r2SCAN gives Li4CoO4 (space group Cmcm, no. 63) a density of 2.89 g/cm³, an energy above competing phases of 55 meV/atom and a cohesive energy of 4.26 eV/atom.
r²SCAN+rVV10 predicts that NaEuGaF6 (space group P3, no. 143) has a density of 5.48 g/cm³ and a cohesive energy of 4.70 eV/atom.
r2SCAN gives LaRu3Ga2 (space group P6/mmm, no. 191) a density of 9.11 g/cm³, an energy above competing phases of 59 meV/atom, a cohesive energy of 5.12 eV/atom and a states at Fermi level of 0.70 per eV per atom.
r2SCAN gives Mn2Rh4AlGe (space group P4/nmm, no. 129) a density of 9.46 g/cm³, an energy above competing phases of -14 meV/atom, a cohesive energy of 5.20 eV/atom and a states at Fermi level of 0.17 per eV per atom.
r2SCAN predicts that RbPd2Ge2 (space group I4/mmm) has a density of 6.03 g/cm³, an energy above competing phases of 62 meV/atom, a cohesive energy of 3.70 eV/atom and a states at Fermi level of 0.43 per eV per atom.
r2SCAN gives Rb2CaPbO4 (space group C2/m, no. 12) a density of 5.96 g/cm³, an energy above competing phases of 8 meV/atom and a cohesive energy of 4.03 eV/atom.
r2SCAN gives Ca4TiN4 (space group P-1, no. 2) a density of 3.11 g/cm³, an energy above competing phases of -51 meV/atom and a cohesive energy of 4.93 eV/atom.
r²SCAN+rVV10 gives KRu4P4 (space group Cmmm, no. 65) (nonmagnetic calculation) a density of 4.87 g/cm³, a cohesive energy of 5.16 eV/atom and a states at Fermi level of 0.425 per eV per atom.
PBEsol predicts that half-Heusler HfPdSn has a density of 10.81 g/cm³.
r²SCAN+D4 gives LiGaAsCl7 (space group P6_3mc, no. 186) a density of 2.37 g/cm³ and an energy above competing phases of 44 meV/atom.
r²SCAN+rVV10 gives HgCdTe2 (space group R3m, no. 160) a density of 6.80 g/cm³, an energy above competing phases of 2 meV/atom and a cohesive energy of 2.10 eV/atom.
r2SCAN predicts that LiTaNi2Sb2 (space group I-42d, no. 122) has a density of 8.79 g/cm³, an energy above competing phases of -80 meV/atom and a cohesive energy of 4.48 eV/atom.
When CrF3 (R-3c) is measured, the density is 3.8 g/cm³ (288 to 298 K) and the cohesive energy is 4.35 eV per atom (heats of formation). PBE gives CrF3 (space group Pm-3m) a density of 3.22 g/cm³, an energy above competing phases of 19 meV/atom and a cohesive energy of 4.53 eV/atom.
r2SCAN predicts that Sr2HfSnN4 (space group R-3m, no. 166) has a density of 7.65 g/cm³ and a cohesive energy of 5.05 eV/atom.
r²SCAN+U gives Mn2V3O8 (space group R-3, no. 148) a density of 4.36 g/cm³ and an energy above competing phases of 85 meV/atom.
PBE gives HfZrCo6B4 (space group P6/mmm, no. 191) a density of 8.95 g/cm³, an energy above competing phases of 14 meV/atom, a cohesive energy of 6.22 eV/atom and a states at Fermi level of 0.52 per eV per atom.
PBE predicts that NaMn4As3 (space group P4/mmm, no. 123) has a density of 5.39 g/cm³, an energy above competing phases of 105 meV/atom, a cohesive energy of 3.38 eV/atom and a states at Fermi level of 0.38 per eV per atom.
PBE gives Tb2TaB6 (space group P6/mmm, no. 191) a density of 9.46 g/cm³, an energy above competing phases of -12 meV/atom and a states at Fermi level of 0.23 per eV per atom.
r2SCAN gives RbMnTi2O6 (space group Immm, no. 71) a density of 3.94 g/cm³, an energy above competing phases of 43 meV/atom and a cohesive energy of 5.84 eV/atom.
r2SCAN gives Gd2Cr2C3 (space group C2/m, no. 12) a density of 7.82 g/cm³, an energy above competing phases of 9 meV/atom, a cohesive energy of 5.69 eV/atom and a states at Fermi level of 0.51 per eV per atom.
r2SCAN predicts that MgPdTe (space group F-43m, no. 216) has a density of 6.67 g/cm³, a cohesive energy of 3.44 eV/atom and a states at Fermi level of 0.03 per eV per atom.
r²SCAN+rVV10 predicts that LuBi2O4Br (space group P4/mmm, no. 123) has a density of 9.11 g/cm³, an energy above competing phases of -59 meV/atom and a cohesive energy of 5.03 eV/atom.
In experiments on OsSbSe (P21/c), the density is 10.89 g/cm³ (arsenopyrite type, 298 K, X-ray density). r2SCAN gives OsSbSe (space group P21/c) a density of 10.73 g/cm³, an energy above competing phases of -71 meV/atom and a cohesive energy of 4.64 eV/atom.
r²SCAN+U+rVV10 predicts that RbVCl3 (space group P6_3/mmc, no. 194) has a density of 3.20 g/cm³ and an energy above competing phases of -37 meV/atom.